r²SCAN on HSE06 geometries run on monoclinic hafnium oxide, complex of a native O interstitial and W substituting for Hf, charge -1, spin 1/2, about C1 symmetry, nucleus: Hf with 8 O at 2.06 to 2.44 Å, 3.4 Å from the atom with the most spin finished: net spin on the atom (in its Voronoi cell) = 0.005 electrons